Computed values

Fe4PtPdNi2 (Pmm2)
functional: r2SCAN meta-GGA
magnetic moment: 1.79 μB/atom

Y2VAs2O2 (P-6m2), at 2.5 GPa
functional: GGA-PBE
magnetic moment: 0.27 μB/atom

TaCrN2 (Imm2), on the lattice of TaNbN2
functional: r2SCAN meta-GGA
magnetic moment: 0.28 μB/atom

Na2FeO4 (Cmcm), spins alternating (001) planes
functional: r2SCAN meta-GGA
magnetic moment: 0.00 μB/atom